Computed values

Compound  Symmetry  Method  Remark  Result
Ca4YIr  I4/m  r²SCAN  -  B0 24 GPa
PHF4 (tetrafluorophosphorane)  P2_1/c  r2SCAN+rVV10  without LO-TO splitting  top zone-centre optical mode 2632 1/cm